crystal & case & functional & remark & C_Q (e²qQ/h) of ¹⁷O [MHz] \\
\hline
amorphous In-Ga-Zn-O (In:Ga:Zn = 4:2:3) & O atom (bonded to 2 In, 1 Ga and 1 Zn; to 2 In and 1 Ga without the defect; 2.63 Å from the defect) at an O vacancy holding one H (charge +1; as H on metal; the missing O was bonded to 1 In, 1 Ga and 1 Zn; nearest metals Ga at 2.0 Å, Zn at 2.0 Å, In at 2.2 Å, In at 3.2 Å and In at 3.3 Å) & LAK on r2SCAN geometries & such values missed their lab check; a learned potential made the glass; includes a lasting rearrangement of the glass & 4.04 \\
amorphous In-Ga oxide (In:Ga = 2:1) & O atom (bonded to 3 In; 3.78 Å from the defect) at interstitial H (charge -1; as a hydroxyl; nearest metals Ga at 2.4 Å, In at 2.4 Å, Ga at 2.4 Å, In at 2.7 Å and Ga at 2.7 Å) & HSE06 on r2SCAN geometries & such values missed their lab check; a learned potential made the glass; the structure isn't a minimum in HSE06; metals trap two of the electrons, and in HSE06 such forms are almost never as stable as charge +1 & 5.30 \\
glassy InGaZnO$_{4}$ & O atom (bonded to 1 In and 2 Zn at 1.87 to 2.06 Å), melt-quench model no. 8, without defects & r2SCAN with semicore states & such values missed their lab check; a learned potential made the glass & 5.09 \\
amorphous Ga-Zn-O with Ga:Zn = 5:1 & O atom (bonded to 3 Ga; 2.86 Å from the defect) (the lower in coupling of 2 such) at interstitial H (charge +1; as a hydroxyl; nearest metals Ga at 2.4 Å, Ga at 2.6 Å, Ga at 2.6 Å, Ga at 2.8 Å and Ga at 3.4 Å) & HSE06 on r2SCAN geometries & such values missed their lab check; a learned potential made the glass; includes a lasting rearrangement of the glass & 4.65 \\